wurtzite gallium(III) phosphide [P6_3mc], ε_biax = -1% in the (0001) plane by RPBE -> hole mass (harmonic mean over directions) 0.254 m_e [lab value: unstrained GaP (F-43m): hole mass 0.6 m_e (single value)]
Zn2CdCa2O5 [R3m] by LDA -> hole mass (harmonic mean over directions) 0.904 m_e
La2YAl3O9 [P4/mmm], -0.75% biaxial strain in the (001) plane by GGA-PBE (remark: doubtful) -> hole mass (harmonic mean over directions) 0.970 m_e
Mo2W2Se5Te3 [P3m1], applied [11-20]–[1-100] shear of +3.6% by PBE+D3(BJ) (remark: doubtful: the gap is so narrow that the bands may be inverted) -> hole mass (harmonic mean over directions) 1.171 m_e
In4Se3S [P3m1] by LDA -> hole mass (harmonic mean over directions) 0.104 m_e
SnGeO4 [Pmn2_1] by GGA-PBE (remark: doubtful: the differences between the cells may be largely numerical noise or rounding) -> hole mass (harmonic mean over directions) 1.523 m_e
Y5InN6 [C2/m] by GGA-PBEsol -> hole mass (harmonic mean over directions) 0.450 m_e
Ge2SiN4 [P2_1/m], ε_biax = +2% in the (001) plane by LDA -> hole mass (harmonic mean over directions) 1.232 m_e, mean in-plane stress, positive in tension 7.544 GPa
MoSeTe [P-3m1], +2.4% biaxial strain in the (0001) plane by rev-vdW-DF2 -> hole mass (harmonic mean over directions) 0.928 m_e, energy relative to the unstrained cell 13.51 meV/atom, mean in-plane stress, positive in tension 3.904 GPa
lead zirconate titanate 50/50 [R3m], ε_biax = -1.6% in the (0001) plane by LDA -> hole mass (harmonic mean over directions) 0.572 m_e, energy relative to the unstrained cell 6.576 meV/atom, mean in-plane stress, positive in tension -5.141 GPa
MgCdSn2O6 [R3], +4.5% uniaxial strain along [0001] by r²SCAN -> hole mass (harmonic mean over directions) 2.146 m_e, energy relative to the unstrained cell 11.98 meV/atom, uniaxial stress, positive in tension 7.326 GPa
MoW3S4Se4 [Pm], +0.75% uniaxial deformation along [010] by r²SCAN+rVV10 -> hole mass (harmonic mean over directions) 0.718 m_e
ZnSiSe3 [Cm] by rVV10 (remark: doubtful) -> hole mass (harmonic mean over directions) 0.523 m_e
SnGeTiSiO8 [I-4m2], at a pressure of 10 GPa by revTPSS -> hole mass (harmonic mean over directions) 5.999 m_e
Sn2Li2O5 [Ccc2] by GGA-PBEsol (remark: doubtful) -> hole mass (harmonic mean over directions) 3.394 m_e
SnGeS2 [Pmn21] by rev-vdW-DF2 -> hole mass (harmonic mean over directions) 0.319 m_e
Cs2PbSnI6 [P4/mmm] by GGA-PBE -> hole mass (harmonic mean over directions) 0.098 m_e
MnCdTe2 [Cm], ε_biax = -0.75% in the (001) plane by GGA-PBE (remark: doubtful) -> hole mass (harmonic mean over directions) 0.301 m_e
GaScY6N8 [P2/m] by GGA-PBEsol (remark: doubtful: the gap is so narrow that the bands may be inverted) -> hole mass (harmonic mean over directions) 0.370 m_e
Zn6Cd2S6TeSe [Pm], ε_biax = +1% in the (100) plane by GGA-PBEsol -> hole mass (harmonic mean over directions) 0.293 m_e, energy relative to the unstrained cell 1.403 meV/atom, mean in-plane stress, positive in tension 1.160 GPa
Pt3HfS8 [C2/m] by LDA (remark: doubtful) -> hole mass (harmonic mean over directions) 0.951 m_e
KNbO3 [Pm-3m], -0.8% uniaxial strain along [111] by rev-vdW-DF2 (remark: doubtful) -> hole mass (harmonic mean over directions) 1.477 m_e
MoLaCdTlO6 [F-43m] by AM05 -> hole mass (harmonic mean over directions) 1.238 m_e
Ga7Te10 [R32], ε_biax = -1% in the (0001) plane by GGA-PBE -> hole mass (harmonic mean over directions) 2.007 m_e, energy relative to the unstrained cell 0.975 meV/atom, mean in-plane stress, positive in tension -0.359 GPa